| Compound | Case | Theory | Remark | Initial-state shift in the 1s binding energy of one nitrogen atom caused by the defect centered 3.3 Å away [eV] | Initial-state shift in the 1s binding energy of one nitrogen atom caused by the defect centered 3.4 Å away [eV] |
|---|---|---|---|---|---|
| Si3N4 on the polar faces of Al0.25Ga0.75N | Ga dangling bond (backed by three N) (charge -1; 0.5 Å into the Al0.25Ga0.75N from the interface at the metal face (0001) of Al0.25Ga0.75N; nearest its centre are Ga at 0.0 Å, N at 2.0 Å and N at 2.0 Å) in a stack | PBEsol on HSE06 geometries | atoms' shifts narrowly missed their lab check; one small model of the interface; the defect has rebonded away from its first site | -0.25 | -0.90 |